DFT results

Q: What does PBEsol give for the (110) surface of La3FeC3 in Cmcm (13.4 Å film)?
A: The work function Φ is 2.59 eV.

Q: What does HSE06 give for the (1 0 1) facet of Ir₃Nb₂Mg in P4/mmm (11.3 Å film)?
A: The density of states within about 0.2 eV of the Fermi energy is 0.445 states/eV per atom.

Q: What does PET-OMat-S (machine-learned potential) give for PuB2C in R-3m?
A: The mean atomic volume is 11.1 Å³ per atom.

Q: What does r²SCAN give for a sheet of TiZrS₂Se₂ (remark: doubtful: it includes the strain energy of another functional's geometry)?
A: The ΔE_mix vs. isostructural 2D TiSSe and 2D ZrSSe is 24.74 meV/atom.